First-principles data

| compound | symmetry | case | functional | remark | formation energy per atom [eV atom⁻¹] |
|---|---|---|---|---|---|
| D022 NbAl3 | I4/mmm | - | HSE06 | - | -0.52 |
| LaRuAl3 | Pm-3m, cubic | - | r2SCAN | - | -0.57 |
| CdZn2BiSb | P3m1 | 1 + 1 superlattice | r²SCAN-L | doubtful: it includes the strain energy of another functional's geometry | 0.04 |
| Pd2Pb2SeS | Pc, monoclinic | superlattice, 2/2 stacking | HSE06 | doubtful: it includes the strain energy of another functional's geometry | -0.42 |
| Zr2PtCo3Si2Ge2 | Pmm2, orthorhombic | superlattice, 1/1 stacking | r2SCAN | - | -0.64 |
| BaSrCuO3 | Pmmm, orthorhombic | superlattice, 1/1 stacking | OFR2 | doubtful: it includes the strain energy of another functional's geometry | -2.13 |
| Ba2SrMgSe2S2 | P2/m | 2 + 2 superlattice | MACE-MPA-0 (machine-learned potential) | - | -1.79 |
| TlRbLi2TeSe | Pm, monoclinic | superlattice, 4/4 stacking | PBEsol | - | -0.91 |